{"compound": "a-In–Ga–Zn–O with cation ratio In:Ga:Zn = 2:2:1", "system": "Ga atom (bonded to 4 O; 3.96 Å from the defect) at interstitial H (charge +1; as a hydroxyl; nearest metals Ga at 2.3 Å, Ga at 2.3 Å, Zn at 2.4 Å, Zn at 2.5 Å and In at 2.6 Å)", "method": "HSE06 on r²SCAN geometries", "remark": "such values missed their lab check; a learned potential made the glass; includes a lasting rearrangement of the glass", "⁷¹Ga quadrupolar coupling constant C_Q [MHz]": -15.6}
{"compound": "EtOH adsorbed on Si(111), with one H on each top Si atom", "system": "molecular adsorbate, areal density 0.87 nm⁻²", "method": "RPA+rSE@PBEsol//r²SCAN+rVV10", "remark": "not checked against measurements", "adsorption energy E_ads (negative = exothermic) [eV]": -0.22}
{"compound": "IGZO (InGaZnO4)", "space_group": "P2/m, no. 10", "system": "substitutional silicon on the gallium site next to interstitial oxygen (Si_Ga–O_i), Ga and Zn in ordered rows, +1 charge state, oxygen site bonded to 1 Ga at 1.94 Å and 3 In at 2.21–2.23 Å", "method": "r²SCAN", "remark": "such values missed their lab check", "initial-state chemical shift of the oxygen 1s binding energy for one atom 0.9 Å from the centre of the defect, referenced to the perfect lattice [eV]": 2.02, "initial-state chemical shift of the oxygen 1s binding energy for one atom 1.8 Å from the centre of the defect, referenced to the perfect lattice [eV]": 0.71, "initial-state chemical shift of the oxygen 1s binding energy for one atom 1.9 Å from the centre of the defect, referenced to the perfect lattice [eV]": 1.56, "initial-state O 1s core-level binding-energy shift relative to the perfect crystal, averaged over 2 atoms 2.0 Å from the defect center [eV]": 0.63, "initial-state chemical shift of the oxygen 1s binding energy for one atom 2.7 Å from the centre of the defect, referenced to the perfect lattice [eV]": 0.92, "initial-state O 1s core-level binding-energy shift relative to the perfect crystal, averaged over 2 atoms 3.4 Å from the defect center [eV]": 0.26}
{"compound": "gaseous BeCl⁻", "system": "singlet, anion of: beryllium monochloride", "method": "ωB97X-D3(BJ)", "Hirshfeld charge of the beryllium atom [e]": -0.58, "Hirshfeld charge of the chlorine atom [e]": -0.42}